{"formula": "Na2ZnBr4", "sg": "Pnma, #62", "case": "element: Br", "xc": "r2SCAN, with a core hole", "mean Br 3d5/2 core-level binding energy from core-hole calculations [eV]": 66.95, "largest Br 3d5/2 core-level shift between any two sites [eV]": 0.11}